Computed values

According to PET-MAD-S 1.6 (machine-learned potential), SnGeSi8 (space group No. 160) has a G_VRH of 47.30 GPa, a Young's modulus E in the Hill approximation of 118.2 GPa, a stiffness matrix element C11 of 146.7 GPa, a stiffness matrix element C12 of 47.15 GPa, a stiffness matrix element C13 of 38.75 GPa and a stiffness matrix element C33 of 164.2 GPa.
According to PET-OMat-S (machine-learned potential), AlInGa4P4Sb2 (space group C2) has a G_VRH of 33.82 GPa, a Young's modulus E in the Hill approximation of 85.38 GPa, a highest Γ-point phonon frequency of the simulation cell of 391.2 cm⁻¹, an InGa2P2Sb–AlGa2P2Sb mixing energy (Imm2 endmembers as reference) of 0.026 meV atom⁻¹, an isotropic Poisson ratio (VRH) of 0.262 and a theoretical Vickers hardness (Hv, empirical model) of 5.107 GPa.